Calculated properties

- cubic Laves phase HfZn₂, neutral Hf vacancy (VHf), 24-atom supercell, Zn-rich conditions: PBE (remark: doubtful: it includes the strain energy of another functional's geometry) defect formation energy 0.8 eV
- AsPTe₃, neutral P vacancy (VP) in a sheet, relative to the pure elements, supercell of 30 atoms: revPBE+D3(BJ) (remark: doubtful: it includes the strain energy of another functional's geometry) defect formation energy 1.6 eV
- Sc₂Y₃AlN₆ in P2/m, neutral Y vacancy (VY) (site 1 of 2), relative to the pure elements, supercell of 24 atoms: MACE-MPA-0 (machine-learned potential) defect formation energy 7.2 eV
- Ge3Si3N8 in Pm, neutral Ge vacancy (site 1 of 3), 28-atom cell, from the pure elements: LDA (remark: doubtful: it includes the strain energy of another functional's geometry) defect formation energy 9.7 eV
- ZrTa₄C₅ in C2/m, neutral O interstitial (Oᵢ), relative to the pure elements, supercell of 30 atoms: MACE-MPA-0 (machine-learned potential) defect formation energy 1.8 eV
- ordered Zr₀.₅Ti₀.₅S₂ in P2₁/m, neutral Zr vacancy (VZr), relative to the pure elements, supercell of 24 atoms: PBEsol defect formation energy 6.2 eV
- rutile-type iridium oxide, neutral Ir vacancy (VIr), 24-atom supercell, O-rich conditions: PBEsol defect formation energy 0.4 eV
- Hf3Zr2N5 in C2/m, neutral N interstitial, 30-atom cell, from the pure elements: SevenNet-l3i5 (machine-learned potential) defect formation energy 2.3 eV